* amorphous Ga-Zn oxide (Ga:Zn = 2:1), O atom (neighbours Ga at 1.83 Å (which has 4 O), Ga at 1.88 Å (4 O), Ga at 1.94 Å (3 O); 3.88 Å from the defect) at an O vacancy holding one H (charge -1; as H on metal; the missing O was bonded to 2 Ga and 2 Zn; nearest metals Ga at 1.6 Å, Ga at 2.1 Å, Zn at 2.4 Å, Zn at 3.3 Å and Zn at 3.4 Å): HSE06 on r2SCAN geometries (remark: such values missed their lab check; a learned potential made the glass; metals trap two of the electrons; includes a lasting rearrangement of the glass) C_Q (e²qQ/h) of ¹⁷O 5.85 MHz, quadrupolar asymmetry parameter η_Q 0.16
* amorphous ternary oxide containing indium and gallium in a mole ratio of 1 to 1, O atom (bonded to 2 In and 1 Ga at 1.90 to 2.14 Å), defect-free, quenched sample 6: r2SCAN with semicore states (remark: such values missed their lab check; a learned potential made the glass) C_Q (e²qQ/h) of ¹⁷O 5.97 MHz
* amorphous ternary oxide containing indium and zinc in a mole ratio of 2 to 1, O atom (bonded to 4 In; 3.87 Å from the defect) at an O vacancy holding one H (charge +1; as H on metal; the missing O was bonded to 3 In; nearest metals In at 2.0 Å, In at 2.3 Å, In at 2.4 Å, In at 3.1 Å and In at 3.2 Å): r2SCAN (remark: such values missed their lab check; a learned potential made the glass; the structure isn't a minimum in HSE06) C_Q (e²qQ/h) of ¹⁷O 2.69 MHz, quadrupolar asymmetry parameter η_Q 0.36
* a-InGaZnO (In:Ga:Zn = 3:2:1), O atom (neighbours Ga at 1.88 Å (which has 4 O), Ga at 2.01 Å (5 O), In at 2.13 Å (5 O), In at 2.45 Å (5 O); 3.39 Å from the defect) at an O vacancy (charge 0; the missing O was bonded to 1 In, 1 Ga and 2 Zn; nearest metals In at 1.7 Å, Zn at 1.9 Å, Zn at 2.2 Å, Ga at 2.6 Å and In at 3.6 Å): HSE06 on r2SCAN geometries (remark: such values missed their lab check; a learned potential made the glass; includes a lasting rearrangement of the glass; the sign means little, as η is near 1) C_Q (e²qQ/h) of ¹⁷O 2.97 MHz, quadrupolar asymmetry parameter η_Q 0.93
* low-density a-InGaZnO4 model with ρ = 5.24 g·cm⁻³, O atom (bonded to 3 Ga; 2.83 Å from the defect) at an O vacancy with one H 2.5 Å away (charge -1; as H on metal; the missing O was bonded to 1 In and 2 Zn; the metals nearest to the vacant site are Zn at 1.2 Å, In at 1.9 Å, Zn at 2.8 Å, Ga at 3.1 Å and Ga at 3.4 Å): HSE06 on r2SCAN geometries (remark: such values missed their lab check; a learned potential made the glass; metals trap two of the electrons, and in HSE06 such forms are almost never as stable as charge +1) C_Q (e²qQ/h) of ¹⁷O 5.66 MHz
* amorphous ternary oxide containing indium and zinc in a mole ratio of 1 to 2, O atom (bonded to 2 In and 2 Zn; 2.81 Å from the defect) at an O vacancy holding one H (charge -1; as H on metal; the missing O was bonded to 5 Zn; nearest metals Zn at 1.8 Å, Zn at 1.9 Å, Zn at 2.1 Å, Zn at 2.2 Å and Zn at 2.3 Å): r2SCAN (remark: such values missed their lab check; a learned potential made the glass; it may ionize in a larger cell; metals trap two of the electrons, and in HSE06 such forms are almost never as stable as charge +1) C_Q (e²qQ/h) of ¹⁷O -1.46 MHz, quadrupolar asymmetry parameter η_Q 0.84
* amorphous ternary oxide containing gallium and zinc in a mole ratio of 1 to 1, O atom (bonded to 2 Ga and 1 Zn at 1.83 to 1.90 Å) (the lower in coupling of 2 such), defect-free, quenched sample 8: r2SCAN with semicore states (remark: such values missed their lab check; a learned potential made the glass; the sign means little, as η is near 1) C_Q (e²qQ/h) of ¹⁷O -3.49 MHz
* amorphous In-Ga-Zn oxide (In:Ga:Zn = 4:2:3), O atom (of a hydroxyl; neighbours Zn at 1.99 Å (which has 4 O), In at 2.24 Å (4 O), In at 2.44 Å (6 O); H at 0.973 Å; 0.97 Å from the defect) at interstitial H (charge -1; as a hydroxyl; nearest metals Zn at 2.4 Å, In at 2.7 Å, In at 2.8 Å, In at 2.8 Å and Ga at 3.4 Å): LAK on r2SCAN geometries (remark: such values missed their lab check; a learned potential made the glass; it may ionize in a larger cell; metals trap two of the electrons, and in HSE06 such forms are almost never as stable as charge +1; includes a lasting rearrangement of the glass) C_Q (e²qQ/h) of ¹⁷O -6.56 MHz, quadrupolar asymmetry parameter η_Q 0.37